rocksalt magnesium oxide, Na substituting for Mg adjacent to Li substituting for Mg, charge -1, spin 1/2, about Cs symmetry, nucleus: Na with 6 O at 2.20 to 2.26 Å, part of the defect, 2.26 Å from the atom with the most spin / HSE06 hybrid DFT (remark: HSE06, which gave the structure, may spread the hole too far; the isotropic part lacks core polarization) / principal ²³Na hyperfine value (smallest in size) -2.47 MHz / principal ²³Na hyperfine value (middle in size) -9.97 MHz / principal ²³Na hyperfine value (largest in size) -10.1 MHz